First-principles data

We ran DFT-HSE06 on BaCaAuBi (F-43m) and found that its theoretical smallest direct gap is 1.006 eV.
When Cu3Al3SeS5 (P31m) is calculated with DFT-PBEsol, the volume is 18.7 Å³/atom.
When CO2 (C2) (-1% (001) biaxial strain) is calculated with DFT-HSE06, the theoretical smallest direct gap is 10.12 eV.
We ran DSH+SOC on LaLuCu2O2S2 (P4mm) and found that its theoretical band gap is 2.92 eV.
We ran DFT-PBEsol on ordered In0.6Ga0.4As (R3m) and found that its lowest optical phonon at the zone centre (negative if imaginary) is 32.80 cm⁻¹.
We ran DFT-PBEsol on GeSi2C2Sn (I-4m2) and found that its formation energy is 0.44 eV/atom.
When KGaGeSe3S (P1) is calculated with DFT-PBEsol, the formation energy is -0.65 eV/atom.
We ran MACE-MPA-0 (machine-learned potential) on YAgSSe (Cmm2) and found that its volume is 23.4 Å³/atom.
We ran DFT-HSE06 on La2ZrTaGe2 (Immm) (remark: without LO-TO splitting) and found that its highest zone-center phonon is 209 cm-1.
When BaSr3ZnAu (Pmm2) is calculated with DFT-PBEsol, the volume is 37.7 Å³/atom.
We ran DFT-PBEsol on V3Pd (Cmmm) and found that its theoretical band gap is 0.00 eV. Experimentally, V3Pd (A15, Pm-3n) has a band gap of 0 eV (a metal, no gap).
When Ir2SbAsSe2 (P2_1) (-2.25% strain applied along the [001] axis) is calculated with DFT-PBEsol, the static dielectric constant is 23.1.
We ran DFT (LDA) on CsAgC2 (P4/mmm) and found that its lowest optical phonon at the zone centre (negative if imaginary) is 23.62 cm⁻¹.
When AlBiO4 (P3_121) is calculated with DFT (LDA), the formation energy is -1.58 eV/atom.
We ran DFT-HSE06 on Mg3Y3AgSi2 (P-62m) (remark: doubtful: it includes the strain energy of another functional's geometry) and found that its formation energy is -0.62 eV/atom.
When Cd2HgZnS4 (Cm) is calculated with DFT-HSE06, the volume is 24.1 Å³/atom.
We ran DFT-r2SCAN on BaSnF6 (R-3m) (-2% strain applied along the [11-20] axis) and found that its volume is 15.0 Å³/atom.
When ordered Si2.5Ge1.5C (Cm) is calculated with PET-OMat-S (machine-learned potential), the formation energy is 0.17 eV/atom.
We ran DFT-HSE06 on CdIn2SiN4 (I-42m) (pressurized to 5 GPa) and found that its theoretical band gap is 1.69 eV.
We ran DFT-PBEsol on IrPdCuAl (F-43m) and found that its formation energy is -0.49 eV/atom.
When SrCaAuSb (F-43m) is calculated with N12-SX, the theoretical band gap is 0.57 eV.
When Sr2Mg2SeS3 (Pmm2) is calculated with DFT-r2SCAN, the density is 3.441 g/cm³, the mean distance to the nearest neighbour is 2.631 Å, the lattice constant a is 4.059 Å, the lattice constant b is 4.994 Å, the lattice constant c is 9.501 Å and the mean distance from Sr to its 7 nearest neighbours is 3.178 Å.
We ran DFT-r2SCAN on ordered LiSe0.75S0.25 (P3m1) (remark: without LO-TO splitting) and found that its highest zone-center phonon is 357 cm-1.
When HfGe (P6_3/mmc) (starting prototype: NiAs) is calculated with DFT-HSE06, the density of states within about 0.2 eV of the Fermi level is 0.285 states/eV per atom and the mean Fermi velocity is 5.933 10⁵ m/s.